DFT results

## La₂YAlO₆ (P6̄m2, hexagonal)
MACE-MPA-0 (machine-learned potential) results
remark: without LO-TO splitting
highest zone-center phonon frequency: 836 cm⁻¹

## InGaN2 (P3m1)
WC results
remark: without LO-TO splitting
highest zone-center phonon frequency: 644 cm⁻¹